Computed values

formula; space group; system; method; remark; computed Eg [eV]; experiment
IrV3TiZr; #160; -; hybrid DFT (HSE06); -; 0.00; -
In5As2Sb3; R-3m; (11-20) surface, 6.1 Å film; HISS; -; 0.00; "bulk InAs0.4Sb0.6 (alloy, F-43m): optical gap = 0.1 eV (298 K, approximate composition of gap minimum; may be raised by Moss-Burstein shift, optical absorption)"
Fe3Cr3GeAs2(10-10); #189; 15.3 Å film; hybrid DFT (HSE06); -; 0.00; -
Cu3SbTe4; #121; -; hybrid DFT (HSE06); -; 0.00; -
Sb3Te2(10-11); #166; 10.9 Å film; HSE12; -; 0.00; -
IrCo2Ni; P-6m2; (11-20) surface, 3.9 Å film; r2SCAN+rVV10; -; 0.00; -
Ni2Y2Se(11-20); #166; 7.8 Å film; hybrid DFT (HSE06); -; 0.00; -
MnCa5P4(010); #8; 8.1 Å film; DFT (r2SCAN); not the ground state; 0.23; -
ZrSc2O(10-10); #194; 8.2 Å film; vdW-DF3-opt1; -; 0.00; -
Cs5H4Br; C2/m; -; HSEsol; -; 3.71; -
Sr2Ca2Mg2P2BiSb; #8; -; PBEsol+D3; -; 0.70; -
Rh3NiV4; #38; -; DFT (r2SCAN); -; 0.00; -
Ga2Zr3Hf3O2; #8; -; hybrid DFT (HSE06); -; 0.00; -
AlSr(11-20); #166; 4.5 Å film; DFT (PBEsol); -; 0.00; -
In2Pt4YCa(11-20); #187; 9.1 Å film; hybrid DFT (HSE06); -; 0.00; -
PbSnLa2O2; #99; -; hybrid DFT (HSE06); -; 0.00; -